First-principles data

Calculations on Ti4MoTe4 (I4/m, #87) with DFT (r2SCAN) yield an electrons per atom (filled shells, Ti 3d) of 2.9, a band centre from the Fermi level (filled shells, Ti 3d) of -2.08 eV, an electrons per atom (filled shells, Mo 4d) of 5.5, a band centre from the Fermi level (filled shells, Mo 4d) of -2.50 eV, an electrons per atom (filled shells, Te 5s) of 1.8 and a band centre from the Fermi level (filled shells, Te 5s) of -12.37 eV.